Computed values

Calculations on Hf2TaCN2 (I4mm) with HSE12s+SOC yield a mean density of states in a window of roughly ±0.2 eV centred on EF of 0.233 states/eV per atom.